## hydrogen-passivated silicon (111) surface, reaction SiCl4(g) + H* → SiCl3* + HCl(g) (exchange with a surface group; the two bonds swap partners) at a surface Si atom, simulation cell of area 1.15 nm²
HSE06-D3(BJ)//r²SCAN+rVV10 results
remark: not checked against measurements
activation energy from the adsorbed state: 2.63 eV
ΔETS (vs. separated reactants): 2.22 eV
Ea,rev (from adsorbed products): 2.21 eV
overall barrier height including desorption, max(Ej − Ei) over all states i and later states j: 2.63 eV

## amorphous SiO₂ surface with a coverage of 4.1 OH/nm², etch step (*O)SiF3 + CF4(g) → *OCF3 + SiF4(g) (CF4 breaking the last Si-O back bond; once the site has reacted with 2 HF), at the Si atom initially coordinated to three F at 1.56, 1.57 and 1.57 Å and one O at 1.60 Å, breaking the 1.60 Å bond, 1.45 nm² supercell
RPBE//r²SCAN+rVV10 results
remark: r2SCAN+rVV10 missed its lab check on barriers; one patch of a glass that a learned potential made; one site of one small amorphous model; the surface is metastable, as it has a lower form
activation energy from the adsorbed state: 2.88 eV
ΔETS vs. isolated reactants: 3.15 eV
reverse barrier height measured from the adsorbed product state: 2.89 eV
maximum energy increase from any state to any later state along the reaction path, counting desorption: 3.15 eV